Crystal	System	Functional	Remark	Result
polar o-phase ZrO2:Ge (12.5% of cations) with the Ge atoms clustered on neighbouring sites	stress-free, Zr28Ge4O64 cell, single domain, axis 1 the long one and 3 along the polarization as counted from fluorite	r2SCAN+rVV10	not checked against measurements	piezoelectric stress coefficient e33 -1.99 C/m2; piezoelectric stress coefficient e31 -1.80 C/m2; piezoelectric stress coefficient e32 -1.84 C/m2; piezoelectric stress coefficient e15 -0.35 C/m2; piezoelectric stress coefficient e24 0.70 C/m2
Al-substituted polar orthorhombic HfO2 with Al on 6.25% of cation sites and 1.56% of the O sites vacant to compensate it	(001) film at +2% biaxial strain, one quasi-random Hf30Al2O63 cell, single domain, axis 1 the long one and 3 along the polarization as counted from fluorite	DFT-LDA	not checked against measurements	piezoelectric stress coefficient e33 -1.78 C/m2; piezoelectric stress coefficient e31 -2.18 C/m2; piezoelectric stress coefficient e32 -1.52 C/m2; piezoelectric stress coefficient e15 -0.46 C/m2; piezoelectric stress coefficient e24 0.79 C/m2
Pca2₁ ZrO2 with 6.25% Ga on cation sites and 3.12% F on anion sites	stress-free, one quasi-random Zr30Ga2O62F2 cell, single domain, axis 1 the long one and 3 along the polarization as counted from fluorite	DFT (r2SCAN)	not checked against measurements	piezoelectric stress coefficient e33 -1.52 C/m2; piezoelectric stress coefficient e31 -2.31 C/m2; piezoelectric stress coefficient e32 -1.90 C/m2; piezoelectric stress coefficient e15 -0.47 C/m2; piezoelectric stress coefficient e24 0.82 C/m2
wurtzite-type AlN with calcium substituted on 25% and zirconium on 25% of the cation sites	stress-free, one quasi-random Al24Ca12Zr12N48 cell, single domain	DFT (r2SCAN)	not checked against measurements	piezoelectric stress coefficient e33 2.66 C/m2; piezoelectric stress coefficient e31 -0.54 C/m2; piezoelectric stress coefficient e15 -0.28 C/m2; effective piezoelectric stress coefficient e31,f of a clamped film -2.42 C/m2
wurtzite AlN with Zr on 6.25% of the cation sites and compensating vacancies on 2.08% of the cation sites	(0001) film at 0% biaxial strain, one quasi-random Al44Zr3N48 cell, single domain	DFT (r2SCAN)	not checked against measurements	piezoelectric stress coefficient e33 2.06 C/m2; piezoelectric stress coefficient e31 -0.60 C/m2; piezoelectric stress coefficient e15 -0.27 C/m2; effective piezoelectric stress coefficient e31,f of a clamped film -1.30 C/m2
wurtzite Al0.75Sc0.25N doped with 4.17% In on the cation sites	stress-free, one quasi-random Al34Sc12In2N48 cell, single domain	DFT (PBEsol)	not checked against measurements	piezoelectric stress coefficient e33 2.21 C/m2; piezoelectric stress coefficient e31 -0.72 C/m2; piezoelectric stress coefficient e15 -0.30 C/m2; effective piezoelectric stress coefficient e31,f of a clamped film -1.92 C/m2
wurtzite AlN doped with 8.33% In on the cation sites	(0001) film at -2% biaxial strain, one quasi-random Al44In4N48 cell, single domain	DFT-LDA	not checked against measurements	piezoelectric stress coefficient e33 1.21 C/m2; piezoelectric stress coefficient e31 -0.76 C/m2; piezoelectric stress coefficient e15 -0.52 C/m2; effective piezoelectric stress coefficient e31,f of a clamped film -1.10 C/m2
Ca-substituted polar orthorhombic HfO2 with Ca on 6.25% of cation sites and 3.12% of the O sites vacant to compensate it	(001) film at -2% biaxial strain, one quasi-random Hf30Ca2O62 cell, single domain, axis 1 the long one and 3 along the polarization as counted from fluorite	DFT (PBEsol)	not checked against measurements	piezoelectric stress coefficient e33 -0.61 C/m2; piezoelectric stress coefficient e31 -0.41 C/m2; piezoelectric stress coefficient e32 -1.42 C/m2; piezoelectric stress coefficient e15 0.04 C/m2; piezoelectric stress coefficient e24 0.68 C/m2
cation-codoped polar orthorhombic HfO2 containing Lu (12.5% of cation sites) and Ta (12.5% of cation sites)	stress-free, one quasi-random Hf24Lu4Ta4O64 cell, single domain, axis 1 the long one and 3 along the polarization as counted from fluorite	DFT (r2SCAN)	not checked against measurements	piezoelectric stress coefficient e33 -1.32 C/m2; piezoelectric stress coefficient e31 -2.10 C/m2; piezoelectric stress coefficient e32 -1.51 C/m2; piezoelectric stress coefficient e15 -0.34 C/m2; piezoelectric stress coefficient e24 0.67 C/m2
Pca2₁ ZrO2	(011) film at -2% biaxial strain, single domain, axis 1 the long one and 3 along the polarization as counted from fluorite	r2SCAN+rVV10	not checked against measurements	piezoelectric stress coefficient e33 -1.85 C/m2; piezoelectric stress coefficient e31 -1.05 C/m2; piezoelectric stress coefficient e32 -1.73 C/m2; piezoelectric stress coefficient e15 -0.07 C/m2; piezoelectric stress coefficient e24 0.85 C/m2
wurtzite AlN with Li on 4.17% of the cation sites and Ta on 4.17% of the cation sites	stress-free, one quasi-random Al44Li2Ta2N48 cell, single domain	DFT-LDA	not checked against measurements	piezoelectric stress coefficient e33 1.94 C/m2; piezoelectric stress coefficient e31 -0.69 C/m2; piezoelectric stress coefficient e15 -0.34 C/m2; effective piezoelectric stress coefficient e31,f of a clamped film -1.40 C/m2
polar orthorhombic ZrO2 whose cation sites are 6.25% Y and 6.25% Gd, with 3.12% of the O sites vacant to compensate	stress-free, one quasi-random Zr28Y2Gd2O62 cell, single domain, axis 1 the long one and 3 along the polarization as counted from fluorite	DFT (PBEsol)	not checked against measurements; a more distorted form of the stress-free polar phase is lower	piezoelectric stress coefficient e33 -0.95 C/m2; piezoelectric stress coefficient e31 -0.14 C/m2; piezoelectric stress coefficient e32 -1.08 C/m2; piezoelectric stress coefficient e15 0.03 C/m2; piezoelectric stress coefficient e24 0.84 C/m2
wurtzite GaN doped with 16.7% La on the cation sites	(0001) film at -2% biaxial strain, one quasi-random Ga40La8N48 cell, single domain	DFT (PBEsol)	not checked against measurements	piezoelectric stress coefficient e33 0.66 C/m2; piezoelectric stress coefficient e31 -0.68 C/m2; piezoelectric stress coefficient e15 -0.58 C/m2; effective piezoelectric stress coefficient e31,f of a clamped film -0.93 C/m2
Sc-substituted polar orthorhombic HfO2 with Sc on 18.8% of cation sites and 4.69% of the O sites vacant to compensate it	stress-free, one quasi-random Hf26Sc6O61 cell, single domain, axis 1 the long one and 3 along the polarization as counted from fluorite	r2SCAN+rVV10	not checked against measurements; the polar phase is strongly distorted; a more distorted form of the stress-free polar phase is lower; functionals disagree widely	piezoelectric stress coefficient e33 0.77 C/m2
wurtzite AlN with Ca on 12.5% of the cation sites and Si on 12.5% of the cation sites	stress-free, one quasi-random Al36Ca6Si6N48 cell, single domain	DFT (PBEsol)	not checked against measurements	piezoelectric stress coefficient e33 1.49 C/m2; piezoelectric stress coefficient e31 -0.56 C/m2; piezoelectric stress coefficient e15 -0.39 C/m2; effective piezoelectric stress coefficient e31,f of a clamped film -1.10 C/m2
wurtzite-type GaN with magnesium substituted on 4.17% and titanium on 4.17% of the cation sites	stress-free, one quasi-random Ga44Mg2Ti2N48 cell, single domain	r2SCAN+rVV10	not checked against measurements	piezoelectric stress coefficient e33 0.85 C/m2; piezoelectric stress coefficient e31 -0.43 C/m2; piezoelectric stress coefficient e15 -0.29 C/m2; effective piezoelectric stress coefficient e31,f of a clamped film -0.66 C/m2
polar orthorhombic (Pca21) HfO2 with Te on 12.5% of the cation sites	stress-free, one quasi-random Hf28Te4O64 cell, single domain, axis 1 the long one and 3 along the polarization as counted from fluorite	hybrid DFT (HSE06)	not checked against measurements; functionals disagree widely	piezoelectric stress coefficient e33 -0.56 C/m2
wurtzite-type AlN with gallium substituted on 12.5% and yttrium on 12.5% of the cation sites	stress-free, one quasi-random Al36Ga6Y6N48 cell, single domain	r2SCAN+rVV10	not checked against measurements	piezoelectric stress coefficient e33 1.66 C/m2; piezoelectric stress coefficient e31 -0.67 C/m2; piezoelectric stress coefficient e15 -0.39 C/m2; effective piezoelectric stress coefficient e31,f of a clamped film -1.31 C/m2
wurtzite GaN doped with 16.7% Y on the cation sites	(0001) film at -2% biaxial strain, one quasi-random Ga40Y8N48 cell, single domain	DFT (PBEsol)	not checked against measurements	piezoelectric stress coefficient e33 0.87 C/m2; piezoelectric stress coefficient e31 -0.67 C/m2; piezoelectric stress coefficient e15 -0.48 C/m2; effective piezoelectric stress coefficient e31,f of a clamped film -1.01 C/m2
wurtzite Al0.67Sc0.33N with Be on 18.8% of the cation sites and compensating vacancies on 6.25% of the N sites	stress-free, one quasi-random Al23Sc16Be9N45 cell, single domain	DFT (PBEsol)	not checked against measurements	piezoelectric stress coefficient e33 2.92 C/m2; piezoelectric stress coefficient e31 -0.62 C/m2; piezoelectric stress coefficient e15 -0.08 C/m2; effective piezoelectric stress coefficient e31,f of a clamped film -2.86 C/m2
wurtzite Al0.75Sc0.25N with titanium substituted on 12.5% of cation sites and a compensating cation-vacancy concentration of 4.17% of cation sites	stress-free, one quasi-random Al28Sc12Ti6N48 cell, single domain	DFT-LDA	not checked against measurements; functionals disagree widely	piezoelectric stress coefficient e33 5.47 C/m2
wurtzite-type AlN with beryllium substituted on 25% and germanium on 25% of the cation sites	stress-free, one quasi-random Al24Be12Ge12N48 cell, single domain	r2SCAN+rVV10	not checked against measurements	piezoelectric stress coefficient e33 0.96 C/m2; piezoelectric stress coefficient e31 -0.35 C/m2; piezoelectric stress coefficient e15 -0.19 C/m2; effective piezoelectric stress coefficient e31,f of a clamped film -0.57 C/m2
wurtzite GaN doped with 16.7% Gd on the cation sites	(0001) film at 0% biaxial strain, one quasi-random Ga40Gd8N48 cell, single domain	DFT (r2SCAN)	not checked against measurements	piezoelectric stress coefficient e33 1.14 C/m2; piezoelectric stress coefficient e31 -0.52 C/m2; piezoelectric stress coefficient e15 -0.33 C/m2; effective piezoelectric stress coefficient e31,f of a clamped film -0.96 C/m2
wurtzite-type AlN with magnesium substituted on 16.7% and vanadium on 8.33% of the cation sites	stress-free, one quasi-random Al36Mg8V4N48 cell, single domain	DFT (r2SCAN)	not checked against measurements	piezoelectric stress coefficient e33 1.56 C/m2; piezoelectric stress coefficient e31 -0.52 C/m2; piezoelectric stress coefficient e15 -0.23 C/m2; effective piezoelectric stress coefficient e31,f of a clamped film -1.08 C/m2
wurtzite Al0.67Sc0.33N doped with 8.33% Y on the cation sites	(0001) film at -3% biaxial strain, one quasi-random Al28Sc16Y4N48 cell, single domain	DFT-LDA	not checked against measurements	piezoelectric stress coefficient e33 1.99 C/m2; piezoelectric stress coefficient e31 -0.71 C/m2; piezoelectric stress coefficient e15 -0.55 C/m2; effective piezoelectric stress coefficient e31,f of a clamped film -1.82 C/m2
La-substituted polar orthorhombic Hf0.5Zr0.5O2 with La on 6.25% of cation sites and 1.56% of the O sites vacant to compensate it	(111) film at +2% biaxial strain, one quasi-random Hf15Zr15La2O63 cell, single domain, axis 1 the long one and 3 along the polarization as counted from fluorite	DFT (PBEsol)	not checked against measurements	piezoelectric stress coefficient e33 -1.48 C/m2; piezoelectric stress coefficient e31 -2.62 C/m2; piezoelectric stress coefficient e32 -2.14 C/m2; piezoelectric stress coefficient e15 -0.41 C/m2; piezoelectric stress coefficient e24 0.71 C/m2
wurtzite Al0.83Sc0.17N doped with 4.17% In on the cation sites	stress-free, one quasi-random Al38Sc8In2N48 cell, single domain	hybrid DFT (HSE06)	not checked against measurements	piezoelectric stress coefficient e33 1.87 C/m2; piezoelectric stress coefficient e31 -0.67 C/m2; piezoelectric stress coefficient e15 -0.31 C/m2; effective piezoelectric stress coefficient e31,f of a clamped film -1.47 C/m2
wurtzite-type AlN with calcium substituted on 16.7% and silicon on 16.7% of the cation sites	(0001) film at -1% biaxial strain, one quasi-random Al32Ca8Si8N48 cell, single domain	DFT-LDA	not checked against measurements; functionals disagree widely	piezoelectric stress coefficient e33 1.14 C/m2
wurtzite AlN with B on 12.5% of the cation sites	stress-free, one quasi-random Al42B6N48 cell, single domain	DFT (PBEsol)	not checked against measurements	piezoelectric stress coefficient e33 1.43 C/m2; piezoelectric stress coefficient e31 -0.57 C/m2; piezoelectric stress coefficient e15 -0.25 C/m2; effective piezoelectric stress coefficient e31,f of a clamped film -1.00 C/m2
wurtzite Al0.75Sc0.25N with Mg on 4.17% of the cation sites and Si on 4.17% of the cation sites	stress-free, one quasi-random Al32Sc12Si2Mg2N48 cell, single domain	r2SCAN+rVV10	not checked against measurements	piezoelectric stress coefficient e33 2.26 C/m2; piezoelectric stress coefficient e31 -0.71 C/m2; piezoelectric stress coefficient e15 -0.28 C/m2; effective piezoelectric stress coefficient e31,f of a clamped film -1.90 C/m2
Tm-substituted polar orthorhombic ZrO2 with Tm on 18.8% of cation sites and 4.69% of the O sites vacant to compensate it	stress-free, one quasi-random Zr26Tm6O61 cell, single domain, axis 1 the long one and 3 along the polarization as counted from fluorite	DFT (PBEsol)	not checked against measurements; the polar phase is strongly distorted; functionals disagree widely	piezoelectric stress coefficient e33 0.29 C/m2
wurtzite Zn0.67Mg0.33O with aluminum substituted on 12.5% of cation sites and a compensating cation-vacancy concentration of 6.25% of cation sites	stress-free, one quasi-random Zn23Mg16Al6O48 cell, single domain	DFT-LDA	not checked against measurements	piezoelectric stress coefficient e33 1.65 C/m2; piezoelectric stress coefficient e31 -0.63 C/m2; piezoelectric stress coefficient e15 -0.45 C/m2; effective piezoelectric stress coefficient e31,f of a clamped film -1.63 C/m2